Computed values

compound & symmetry & system & method & remark & result \\
\hline
BN & F-43m & Cr on B's site, net spin 4 μB at charge -1 and 5 μB at charge -2 & HISS & such values missed their lab check & spectral width of the emission at T = 0 K (h⁺ capture, initial q = -2) 0.58 eV \\
C vacancy near the interface of SiO₂ on the (11̄00) face of 4H-SiC & - & interface 1, 3.7 Å deep in SiC (4H polytype), site with Si coordination number 4 & HSE06 hybrid DFT & one site in one model; this method missed its lab check & A_iso(29Si) of the atom with the highest spin population, q = +1 -327.9 MHz \\